Within HSE06 ΔSCF on r2SCAN+rVV10 geometries, an F atom (bonded to 2 Hf of the surface) of reacted MoF6 (split into F4Mo (on Hf and O) and 2 × F (on Hf)) on bare monoclinic HfO2(001) (coverage 0.95 per nm²) (remark: its lab check passed, but had no case like this; the surface is metastable, as it has a lower form; other products may be lower) is found to have an EB(F 1s) (adsorbate-free surface E_vac = 0, calibrated to one experimental line) of 690.17 eV.